Calculated properties

When Hf2Ti2AlN3 (P-3m1) (-0.75% biaxial strain in the (0001) plane) is calculated with PW91, the density of states within about 0.4 eV of the Fermi level is 0.293 states/eV per atom. We ran GFN1-xTB (tight binding) on WSeS (P$\bar{6}$m2) (-2.25% axial strain along [11$\bar{2}$0] at fixed cross-section) (remark: doubtful) and found that its mean electron mass is 0.75 m_e. When Sr2RuSnO6 (I4/m) is calculated with DFT (r2SCAN), the largest spin moment on one atom is 1.148 μB. We ran DFT (r2SCAN) on YMg$_2$CSb (P4/mmm) and found that its energy of formation is -0.56 eV/atom. When ordered Sc$_{0.4}$In$_{0.4}$Al$_{0.2}$N (R3m) is calculated with MACE-MPA-0 (machine-learned potential), the shear modulus (Hill average) is 110.1 GPa, the Young's modulus (Hill average) is 276.0 GPa, the elastic constant C11 is 352.0 GPa, the elastic constant C12 is 128.8 GPa, the elastic constant C13 is 86.31 GPa and the elastic constant C33 is 374.5 GPa. We ran hybrid DFT (HSE06) on Rb4Pd3Ni3S8 (C2) (-1% biaxial strain in the (001) plane) and found that its calculated smallest direct gap is 2.447 eV. When AlMoN$_2$ (P4/mmm) is calculated with PET-OMAD-S (machine-learned potential), the bulk modulus is 313 GPa. We ran BLYP on SnNbBa$_2$O$_6$ (P4/mmm) (remark: doubtful) and found that its density of states within about 0.2 eV of the Fermi level is 0.100 states/eV per atom. We ran CHGNet 0.3.0 (machine-learned potential) on Cd$_2$Zn$_2$LaNaP$_4$ (Pm) (uniaxial strain ∥ [010]: +3%) and found that its volume is 21.9 Å³/atom. We ran DFT (r2SCAN) on CuIr (R$\bar{3}$m) (starting from the C2/m structure) (remark: doubtful: it includes the strain energy of another functional's geometry) and found that its energy relative to the CuPt type structure is -9.29 meV/atom. When CrPtSr$_3$O$_6$ (C2/c) is calculated with PBE+U, the net moment is 0.00 μB/atom. We ran PBE+D3(BJ) on GaAuCl$_4$ (C2/m) (cell parameters taken from AuAlCl$_4$) and found that its mean distance to the nearest neighbour is 2.439 Å and its mean distance from the Ga site to its 6 nearest neighbours is 2.398 Å. We ran DFT (PBE) on PdCoLaSi$_2$ (I$\bar{4}$m2) and found that its calculated band gap is 0.00 eV. We ran DFT (PBEsol) on NiCuCoRh (Pmm2) (Pmm2 ordering, 50% unlike pairs) and found that its net moment is 0.82 μB/atom. When Ni$_2$Ba$_2$OS$_2$F$_2$ (I4/mmm) is calculated with DFT (PBEsol), the volume is 16.2 Å³/atom. We ran MACE-MPA-0 (machine-learned potential) on RuZrSr$_2$O$_6$ (C2/m) (uniaxial strain ∥ [100]: -1.5%) and found that its energy relative to the unstrained cell is 1.526 meV/atom and its uniaxial stress, positive in tension is -2.400 GPa.